{"compound": "Y_ad on free-standing ML 2H-MoSe2", "method": "r2SCAN+rVV10", "remark": "a further charge may be stable", "stable charge state at midgap Fermi level [e]": 1}